{"compound": "Zr3Pd4Sb4", "space_group": "I-42m", "system": "neutral Sb vacancy (site 1 of 2), 33-atom cell", "method": "r2SCAN", "average outward movement of the atoms coordinating the defect site [Å]": -0.041, "max. displacement of host atoms [Å]": 0.103}